First-principles data

compound; case; theory; remark; O K-edge absorption onset shift relative to the same atom without the defect [eV]; O K-edge absorption centroid shift relative to the same atom without the defect [eV]
amorphous InGaZnO4 cooled from the melt at 270 K/ps; "O atom (of a hydroxyl; neighbours In at 2.15 Å (which has 5 O), In at 2.18 Å (6 O), In at 2.43 Å (7 O); H at 0.978 Å; 0.98 Å from the defect) at interstitial H (charge +1; as a hydroxyl; nearest metals In at 2.6 Å, In at 2.7 Å, In at 2.8 Å, Ga at 2.8 Å and Zn at 2.9 Å)"; r2SCAN with a full core hole; "such values missed their lab check; a learned potential made the glass; includes a lasting rearrangement of the glass"; 1.86; 0.79